DFT results

## monoclinic HfO₂ [P2₁/c, no. 14], Pb_Hf, charge -1, spin 1/2, about C1 symmetry, nucleus: O with 2 Hf at 2.02 to 2.04 Å and 1 Pb at 2.29 Å, 2.29 Å from the atom with the most spin
HSE06 results
remark: this charge is never the stable one
oxygen-17 hyperfine interaction tensor eigenvalue closest to zero: -13.2 MHz
oxygen-17 hyperfine interaction tensor eigenvalue with the middle absolute value: -13.4 MHz
largest-magnitude principal value of the ¹⁷O hyperfine tensor: -43.9 MHz
core spin-polarisation contribution to A_iso(¹⁷O): 8.27 MHz

## alpha-Al₂O₃ [R3̄c, no. 167], Nb_Al, charge 0, spin 1, about C3 symmetry, nucleus: O with 3 Al at 1.82 to 1.97 Å and 1 Nb at 2.04 Å, 2.04 Å from the atom with the most spin, mean of 3 alike
HSE06 results
oxygen-17 hyperfine interaction tensor eigenvalue closest to zero: 1.22 MHz
oxygen-17 hyperfine interaction tensor eigenvalue with the middle absolute value: -2.42 MHz
largest-magnitude principal value of the ¹⁷O hyperfine tensor: 5.68 MHz
core spin-polarisation contribution to A_iso(¹⁷O): 2.09 MHz

## α-quartz SiO2 [P3221], Tc on Si's site, charge +1, spin 1, about C2 symmetry, nucleus: O with 2 Si at 1.60 to 1.62 Å, 4.1 Å from the atom with the most spin, mean of 2 alike
HSE06 results
oxygen-17 hyperfine interaction tensor eigenvalue closest to zero: -0.44 MHz
oxygen-17 hyperfine interaction tensor eigenvalue with the middle absolute value: -0.55 MHz
largest-magnitude principal value of the ¹⁷O hyperfine tensor: -1.46 MHz
core spin-polarisation contribution to A_iso(¹⁷O): 0.12 MHz

## monoclinic ZrO2 [P21/c], Ca on Zr's site next to Si on Zr's site, charge -1, spin 1/2, about C1 symmetry, nucleus: O with 3 Zr at 2.03 to 2.14 Å, 2.73 Å from the atom with the most spin
HSE06 results
remark: this charge is never the stable one
oxygen-17 hyperfine interaction tensor eigenvalue closest to zero: -1.24 MHz
oxygen-17 hyperfine interaction tensor eigenvalue with the middle absolute value: -1.32 MHz
largest-magnitude principal value of the ¹⁷O hyperfine tensor: -15.5 MHz
core spin-polarisation contribution to A_iso(¹⁷O): 3.82 MHz